At the r²SCAN level, Mg2Hg2SeTe3 (No. 6) shows an average bond length from Hg to its 4 closest atoms of 2.808 Å.
According to r²SCAN, Cd3HgS2SeTe (Amm2) has an average bond length from Hg to its 4 closest atoms of 2.662 Å.
According to HSE, BeZn2Hg2Te5 (No. 1) has an average bond length from Hg to its 4 closest atoms of 2.826 Å.
At the r²SCAN level, Cd2ZnHg3S3Se3 (No. 8) shows an average bond length from Hg to its 4 closest atoms of 2.616 Å and an average bond length from Zn to its 4 closest atoms of 2.445 Å.
At the r²SCAN level, ZnHg3SSeTe2 (No. 42) shows an average bond length from Hg to its 4 closest atoms of 2.745 Å.
According to HSE, Mg2CdHgZn4Te8 (Amm2) has an average bond length from Hg to its 4 closest atoms of 2.830 Å.
At the HSE level, Cd2Zn3HgS5Te (P1) shows an average bond length from Hg to its 4 closest atoms of 2.631 Å.
According to r²SCAN, CdMgHg2S3Se (No. 6) has an average bond length from Hg to its 4 closest atoms of 2.586 Å and an average bond length from Mg to its 4 closest atoms of 2.498 Å.
At the r²SCAN level, Cu4ZnHgSn2Se6Te2 (No. 8) shows an average bond length from Hg to its 4 closest atoms of 2.707 Å and an average bond length from Zn to its 4 closest atoms of 2.548 Å.
At the HSE level, Cd4Hg2S3Te3 (No. 8) shows an average bond length from Hg to its 4 closest atoms of 2.678 Å.
At the GGA-PBEsol level, Zn3HgGe2Te8 (No. 5) shows an average bond length from Hg to its 4 closest atoms of 2.810 Å and an average bond length from Zn to its 4 closest atoms of 2.647 Å.
At the GGA-PBEsol level, HgGePAs (No. 9) shows an average bond length from Hg to its 4 closest atoms of 2.584 Å.
At the HSE level, Cd4Hg2Se5Te (Cm) shows an average bond length from Hg to its 4 closest atoms of 2.725 Å.
According to HSE, ZnHg2In3P3S3 (No. 8) has an average bond length from Hg to its 4 closest atoms of 2.605 Å and an average bond length from Zn to its 4 closest atoms of 2.407 Å.